At the r²SCAN+U level, Cu$_3$NiO$_6$ [P2$_1$/c, No. 14] shows a maximum magnetic moment on an individual atom of 0.93 Bohr magnetons, a volume magnetization μ$_{0M}$ of 0.00 T and an energetic preference for ferromagnetism over the lowest-lying alternative ordering of -14 meV per magnetic atom.
At the r²SCAN level, a MnAl$_3$(111) slab [I4/mmm, No. 139] shows an E$_{vac}$ − E$_F$ of 4.24 eV.
At the r²SCAN+rVV10 level, PtAlCrSe$_4$ [P3m1, No. 156] shows a crystal density of 6.51 g/cm³, an energy relative to competing phases of 87 meV per atom, a cohesive energy of 4.19 eV/atom and a density of states at the Fermi level of 0.16 per eV per atom.
According to PBEsol, CoPdAu$_6$ [Fm$\bar{3}$m, No. 225] has a bulk modulus K of 173 GPa.
According to r²SCAN, WBeB [P63/mmc] has a bulk modulus K of 287 GPa.
According to r²SCAN, KOsBeH$_7$ [C2, No. 5] has a volume of 12.6 Å3/atom.
At the r²SCAN level, Sr$_2$CaAlWN$_5$ [P1, No. 1] shows a ΔE$_f$ of -1.18 eV/atom.
At the r²SCAN+U+rVV10 level, Cs3FeI5 [I4/mcm] shows a bulk modulus K of 12 GPa.
At the r²SCAN+rVV10 level, Ga$_2$Ge$_3$Bi$_5$ [P1, No. 1] shows a crystal density of 7.47 g/cm³, an energy relative to competing phases of 69 meV per atom, a cohesive energy of 3.03 eV/atom and a density of states at the Fermi level of 0.12 per eV per atom.
At the r²SCAN level, ZnAl2Si2 [Cmcm] shows a crystal density of 3.31 g/cm³, an energy relative to competing phases of 36 meV per atom, a cohesive energy of 3.56 eV/atom and a density of states at the Fermi level of 0.21 per eV per atom.
At the r²SCAN level, Be$_2$SeS [I$\bar{4}$2d, No. 122] shows a shear modulus μ of 63 GPa and a modulus of elasticity of 153 GPa.
At the r²SCAN+U level, Li$_4$Mn$_8$Fe$_3$AlO$_{16}$ [P$\bar{4}$m2, No. 115] shows a net spin moment of 0.78 μ_B/atom.